{"compound": "V_O near the a-HfO2/1L-WS2 interface", "system": "site in the amorphous HfO2 film, 6.1 Å off interface 1, CN = 3 (Hf)", "method": "HSE06+D3(BJ)", "remark": "one site in one model; one charge is only metastable; this method missed its lab check", "vertical level above valence band of monolayer WS2 (charge 0 to +1) [eV]": 1.57, "lattice relaxation energy following the vertical 0 → +1 transition [eV]": 1.16, "mass-weighted structural difference between the equilibrium geometries in charge states +1 and 0 [amu^½ Å]": 7.0}